Simulation summary

compound	space group	system	functional	remark	result
rhombohedral Ga2Al2NP3	#160	neutral phosphorus-site vacancy (VP) (next to 1 Al and 3 Ga), 32-atom supercell	TPSSh	doubtful	net spin moment of the cell 0.476 μB; largest spin moment on one atom 0.062 μB
rhombohedral SrNi4O8	#166	nitrogen substituting for oxygen (NO) (site 2 of 2), 1 in every 16 substituted	DFT-HSE06	-	net spin moment of the cell 3 μB; largest spin moment on one atom 1.713 μB
K2NiF4-type Ca2SiO4	#139	antimony substituting for silicon (SbSi), 1 in every 5 substituted	DFT-r2SCAN	-	net spin moment of the cell 1 μB; largest spin moment on one atom 0.224 μB
orthorhombic MgZnO2	#65	neutral zinc-site vacancy (VZn) (site 2 of 2), 24-atom supercell	r2SCAN+D3(BJ)-ATM	doubtful: the moment doesn't fit the electron count, so bands are partly filled on this k-mesh	net spin moment of the cell 1.75 μB; largest spin moment on one atom 0.218 μB
tetragonal GeS2	#122	bismuth substituting for sulfur (BiS), 1 in every 20 substituted	DFT-PBEsol	-	net spin moment of the cell 1 μB; largest spin moment on one atom 0.314 μB
MgC2	P42/mnm	Br substituting for Mg, 1 in 16	GAM	-	net spin moment of the cell 1 μB; largest spin moment on one atom 0.311 μB
BaAg2SnS3Se	P1	Mn substituting for Ag (site 2 of 2), 1 in 8	r2SCAN+rVV10	-	net spin moment of the cell 4 μB; largest spin moment on one atom 4.193 μB
tetragonal Ca2LaAgF8	#139	neutral calcium-site vacancy (VCa), 24-atom supercell	PBEsol+SOC	-	net spin moment of the cell 1.968 μB; largest spin moment on one atom 0.553 μB; largest orbital moment on one atom, in size 0.127 μB